Simulation summary

[PBE] tetragonal TiZrSr2O6 (P4/mcc): cell volume per atom = 13.2 Å³ per atom
[PET-OMat-S (machine-learned potential)] orthorhombic ordered Ge0.5Si0.5O2 (Imm2), 2.5 GPa: cell volume per atom = 17.9 Å³ per atom
[PBEsol] InAl3As4 (P2/m), at 5 GPa: cell volume per atom = 18.4 Å³ per atom
[PET-OMat-S (machine-learned potential)] tetragonal Al2CoRh (P4/mmm): cell volume per atom = 12.7 Å³ per atom